crystal; symmetry; case; method; shear modulus [GPa]; Young's modulus [GPa]; experiment
UO2F2; R-3m; -; DFT-r2SCAN; 19; 48; -
ZnCoF6; R-3; -; DFT-r2SCAN; 32; 70; -
Zr3Ta2C5; R-3m; -; DFT-r2SCAN; 203; 489; -
triclinic Fe11 O12; #2; -; r2SCAN+U; 68; 180; -
cubic K2TeCl6; Fm-3m; -; r2SCAN+rVV10; 9; 24; -
LiAlTe2; I-42d; -; r2SCAN+rVV10; 14; 37; -
tetragonal Ge3 Ta5; #140; -; DFT-r2SCAN; 119; 301; -
rhombohedral Mo1 O6 V3; #155; -; DFT-r2SCAN; 61; 168; -
rhombohedral Ba5 La3 Se8; #166; -; DFT-r2SCAN; 28; 71; -
chalcopyrite BeSiAs2; I-42d; -; DFT-r2SCAN; 64; 153; -
tetragonal Cl4 Na10 O3; #139; -; DFT-r2SCAN; 22; 55; -
orthorhombic O3 V1 Y1; #62; -; r2SCAN+U; 94; 243; -
tetragonal Ba1 La2 Mn1 S5; #140; -; DFT-r2SCAN; 32; 81; -
monoclinic Fe1 Ga3 Mn2; #12; -; DFT-r2SCAN; 64; 162; -
cubic Br6 Cs2 K1 Sb1; #225; -; DFT-r2SCAN; 5; 14; -
orthorhombic Ca4 H5 N1; #71; -; r2SCAN+rVV10; 31; 76; -
cubic Ag3 F1 O4 Se1; #215; -; DFT-r2SCAN; 5; 16; -
Na2GaH5; I41/amd; -; DFT-r2SCAN; 11; 27; -
monoclinic K1 Mn1 O4; #14; nonmagnetic calculation; r2SCAN+rVV10; 13.8; 35.6; -
HfNi2Al5; I4/mmm; -; DFT-r2SCAN; 95; 230; -
trigonal Al1 Ca1 H1 Si1; #156; -; DFT-r2SCAN; 43; 103; -
orthorhombic La1 Mn4 Si2; #65; nonmagnetic calculation; DFT-r2SCAN; 111; 266; -
rhombohedral As2 Na8 Te1; #166; -; DFT-r2SCAN; 15; 36; -
γ-TiAl; #123; -; DFT-r2SCAN; 77; 189; TiAl (γ, P4/mmm): shear modulus = 70.1 GPa, Young's modulus = 175 GPa